Computed values

Compound; Space group; Case; Method; Remark; Substitution energy E_sub [eV]
rhombohedral In3AlAs4 (indium aluminum arsenide); R-3m, #166; Sn_In center (site 2 of 2), 1 out of 12; LDA; doubtful: it includes the strain energy of another functional's geometry; 0.0
tetragonal CaCuO2 (calcium copper oxide); P4/mmm, #123; Zr_Ca center, 1 out of 8; SCAN+rVV10; doubtful: it includes the strain energy of another functional's geometry; -1.8